Simulation summary

a learned potential, on a structure that the potential relaxed and DFT didn't run on Sr9Nb7O24 [R-3] finished: equilibrium volume V0 from ML force field relaxation only (no DFT relaxation) = 13.26 Å3/atom, MLIP formation energy (MLIP-relaxed structure, no DFT relaxation) = -3.137 eV/atom, MLP-predicted formation energy with respect to competing phases for a structure relaxed by the MLP only, without DFT = 23 meV/atom